{"compound": "GaBa2O3Cl", "space_group": "P4/nmm, tetragonal", "method": "MACE-MPA-0 (machine-learned potential)", "remark": "without LO-TO splitting", "highest Γ-point phonon frequency [1/cm]": 563}
{"compound": "VTa4C2N3", "space_group": "P3m1, trigonal", "method": "DFT-r2SCAN", "phonon-limited in-plane resistivity ρab at room temperature [uOhm cm]": 19.17, "electron-phonon coupling constant λ": 0.401, "mean free path of electrons at room temperature [nm]": 4.496}
{"compound": "MgInGa4Se8", "space_group": "F-43m", "method": "DFT-PBEsol", "ΔEf [eV atom⁻¹]": -0.5}
{"compound": "AuSr2Sb", "space_group": "Fm-3m, cubic", "method": "DFT-HSE06", "calculated smallest valence-to-conduction band gap at the same k-point [eV]": 0.960}